Simulation summary

formula & symmetry & functional & calculated density [g/cm3] & ⟨dNN⟩ [angstrom] & unit-cell edge length a [angstrom] & lattice constant b [angstrom] & c lattice constant [angstrom] & lattice parameter β (conventional cell) [°] \\
\hline
PtCoSi & Pm, No. 6 & DFT (PBEsol) & 12.33 & 2.288 & 5.919 & 3.588 & 6.023 & 117.0 \\